DFT results

Pt2In2Ga (Immm, No. 71); DFT-r2SCAN; interband ε2 (3 eV) 9.1; interband ε2 (5 eV) 9.6
Zr4GaN2 (Cmcm, No. 63); DFT-r2SCAN; interband ε2 (0.5 eV) 45; interband ε2 (0.75 eV) 35; interband ε2 (1 eV) 31; interband ε2 (1.25 eV) 26; interband ε2 (1.5 eV) 22; interband ε2 (2 eV) 17
AuGaGe (P63mc, No. 186); DFT-r2SCAN; interband ε2 (3 eV) 17; interband ε2 (5 eV) 6.1
Pd2InGe (P21/m, No. 11); DFT-r2SCAN; interband ε2 (3 eV) 9.8; interband ε2 (5 eV) 6.6